Calculated properties

compound & case & functional & remark & result \\
\hline
AlN(0001), with three F for every four top Al atoms & surface F atom (bonded to Al; 0.2 Å below the adsorbate-free surface's top heavy atom) beside reacted HCl (split into Cl (on Al) and H (on F)), coverage 1.00 per nm² & r2SCAN ΔSCF on r2SCAN+rVV10 geometries & its lab check passed, but had no case like this; the slab has an unscreened polarization field; the slab's own field lowers the top's lines by roughly 0.55 eV against the substrate's; other products may be lower & F 1s BE (vs. E_vac of the adsorbate-free surface, one-point calibration to experiment) 690.84 eV \\
amorphous indium-gallium oxide (3:1 In:Ga) & O atom (bonded to 2 In and 1 Ga; 2.75 Å from the defect) at an O vacancy holding one H (charge +1; as H on metal; the missing O was bonded to 3 In and 1 Ga; nearest metals Ga at 1.8 Å, In at 2.3 Å, In at 2.4 Å, In at 2.8 Å and In at 3.7 Å) & r²SCAN & such values missed their lab check; a learned potential made the glass & ¹⁷O quadrupole coupling constant (C_Q) 4.17 MHz; EFG tensor asymmetry 0.36 \\
a-In–Ga–Zn–O with cation ratio In:Ga:Zn = 4:1:1 & O atom (bonded to 3 In and 1 Zn; 3.05 Å from the defect) at interstitial H (charge -1; as a hydroxyl; nearest metals In at 2.4 Å, Zn at 2.5 Å, In at 2.5 Å, In at 2.8 Å and In at 2.9 Å) & HSE06 on r2SCAN geometries & such values missed their lab check; a learned potential made the glass; metals trap two of the electrons, and in HSE06 such forms are almost never as stable as charge +1; includes a lasting rearrangement of the glass & ¹⁷O quadrupole coupling constant (C_Q) 1.33 MHz \\
clean m-HfO2(-111) & surface O atom (bonded to 2 Hf, and to Si of the adsorbate; 0.1 Å above the adsorbate-free surface's top heavy atom) beside reacted trisilylamine (split into SiH3 (on O) and H6NSi2 (on Hf)), adsorbed at a surface density of 0.76 × 10¹⁴ per cm² & r2SCAN ΔSCF on r2SCAN+rVV10 geometries & its lab check passed, but had no case like this; other products may be lower & O 1s BE (vs. E_vac of the adsorbate-free surface, one-point calibration to experiment) 536.61 eV; binding energy offset of the oxygen 1s photoemission peak from the substrate's own peak 1.13 eV; initial-state contribution to the O 1s core-level shift relative to the substrate peak 0.39 eV; final-state term of ΔEB(O 1s) relative to the substrate peak 0.74 eV \\
disordered RuO2 adlayer on Ru(0001) with surface OH coverage of 3.8 per nm² (model of native RuOx on Ru) & reaction Ru(tmm)(CO)3 → Ru(tmm)(CO)2* + CO (Ru(tmm)(CO)3 = tricarbonyl(trimethylenemethane)ruthenium) at a full inhibitor layer of butanethiol (bound by BuSH + OH* → C4H9S* + H2O; 3.8 per nm²), less one molecule per cell,, 1.57 nm² supercell & optB88-vdW//r2SCAN+rVV10 & not checked against measurements; its electronic state is in doubt; one patch of a glass that a learned potential made; the reference layer relaxed to a lower form & reaction energy from the separated reactants to the adsorbed products 0.47 eV; reaction energy from the separated reactants to the separated products 1.75 eV \\
a free-standing (101) film of 3 cation layers cut from tetragonal (P42/nmc) ZrO2 & indexed on a 3.6 × 3.6 × 5.2 Å cell, bare & r2SCAN+rVV10 & this method missed its lab check & cation interlayer relaxation Δd_1,2 vs. bulk (counted from the surface inward, top and bottom averaged) -1.8 % \\
gas-phase reaction SiH3Br → SiH2 + HBr & - & transition-state theory on CCSD(T)//PBE0-D3(BJ) & not checked against measurements; the saddle lies below the separated products & log10 of the high-pressure-limit rate constant in s⁻¹ at 200 °C -18.0; log10 of the high-pressure-limit rate constant in s⁻¹ at 300 °C -12.3; log10 of the high-pressure-limit rate constant in s⁻¹ at 400 °C -8.2 \\
the gas-phase ion-pair formation e⁻ + BCl2(PH3) → BCl2⁻ + PH3⁺ + e⁻ & - & CCSD(T)//ωB97X-D3(BJ) & not checked against measurements & thermochemical threshold at 0 K 9.17 eV \\
clean Si0.25Ge0.75(001)-2×1 & band of the Si-Si stretch of SiH bonded to two Cl and Si (mixed with the motion of the slab's own bonds; symmetric Si-Cl stretch of Cl bonded to Si; one mode per cell) at the reacting site after the step SiH2Cl2(g) → SiHCl2* + H* (at the two atoms of one dimer (bare Si and bare Si)), 2.5 nm² cell & GGA-PBEsol & the product may have lower forms & ν̃_harm 435 cm⁻¹ \\
bare Ir(111) & surface Ir atom (bonded to 9 Ir, and to C of the adsorbate; 0.2 Å above the adsorbate-free surface's top heavy atom; one of 2 alike) beside intact adsorbed aniline, coverage 0.98 per nm² & r2SCAN ΔSCF on r2SCAN+rVV10 geometries & its lab check passed, but had no case like this & Ir 4f7/2 binding energy (referenced to the Fermi level, calibrated to one measured line) 60.41 eV; binding energy offset of the iridium 4f7/2 photoemission peak from the substrate's own peak -0.40 eV; initial-state contribution to the Ir 4f7/2 core-level shift relative to the substrate peak -0.50 eV; final-state term of ΔEB(Ir 4f7/2) relative to the substrate peak 0.10 eV \\
reaction Mo(NH)I2* → Mo(NH)I* + I* on β-Mo2N(001) & - & non-spin-polarized r2SCAN+rVV10//rev-vdW-DF2 in VASP & the same calculation in rev-vdW-DF2 missed its lab check; these minima needn't be the lowest & forward barrier height from the neighboring reactant-side minimum to the saddle point 0.064 eV; reverse barrier from the local minimum just after the transition state 0.196 eV \\
single iridium adatom on a bare InP(110) surface & - & r2SCAN+rVV10 & the adatom is metastable, as it's lower once it enters or rearranges the surface; it lies within the top layers, so is no ordinary adatom & adatom–P bond length (shortest) at the most stable site 2.38 Å; adatom z coordinate at its ground-state site, with the clean surface's topmost atom at z = 0 -0.52 Å; Bader charge at the most stable site -0.44 e; unsigned Hirshfeld spin moment of the adatom in its ground-state adsorption site 0.36 μB \\